Calculated properties

compound	symmetry	method	result
hexagonal Ni₂NbGa	No. 194	r²SCAN	field gradient Vzz (Ni) 0.16 ×10²¹ V/m²; field gradient's asymmetry (Ni) 0.00; quadrupole coupling size (Ni) 0.642 MHz; highest NQR line (Ni) 0.321 MHz; field gradient Vzz (Nb) -8.35 ×10²¹ V/m²; field gradient's asymmetry (Nb) 0.00
tetragonal CsAgPb₂Cl₇	No. 119	r²SCAN+rVV10	unscreened plasma energy of free electrons 2.09 eV; least unscreened plasma energy over polarisations 0.17 eV; lowest plasmon 1.25 eV; width of clear window above plasmon 0.77 eV; sunlight absorbed by an opaque piece 80 %; daylight through a 10 nm film 88 %
triclinic C₁₀H₁₀CuN₆O₆	No. 2	HSE	computed band gap 3.69 eV
orthorhombic Ba₂InSnTe₅	No. 36	r²SCAN+rVV10	states at the Fermi level per eV per atom of its element (Ba 5d) 0.080; states at the Fermi level per eV per atom of its element (In 5s) 0.041; states at the Fermi level per eV per atom of its element (In 5p) 0.055; states at the Fermi level per eV per atom of its element (Sn 5s) 0.52; states at the Fermi level per eV per atom of its element (Sn 5p) 0.13; states at the Fermi level per eV per atom of its element (Te 5s) 0.005